crystal, case, functional, remark, (0/-1) charge transition level above the VBM of amorphous InGaZnO4 [eV]
defect complex of an oxygen vacancy and an added nitrogen atom near the a-SiO2/a-InGaZnO4 heterointerface, "within non-crystalline InGaZnO4, 1.2 Å from interface no. 2", HISS, one site in one model; the same calculation in HSE06 missed its lab check, 1.88